According to AM05, Sc4Al2As5Se (space group P1) (remark: doubtful: it includes the strain energy of another functional's geometry) has an energy of mixing from Sc6As5Se and Al6As5Se in the C2/m structure of 90.64 meV/atom.